Computed values

[B3LYP-D4/C-PCM with no outer waters] [La(NO3)(H2O)7]²⁺(aq), square antiprismatic, singlet, ligand bound by 1 O; ligand, in any protonation state: nitrate: bond length from La to the ligand's O = 2.653 Å, shortest bond length from La to water = 2.618 Å, longest bond length from La to water = 2.639 Å